According to DFT-PBE, ordered Sn0.5Si0.5O2 (Immm) has a mean atomic volume of 10.3 A^3/atom.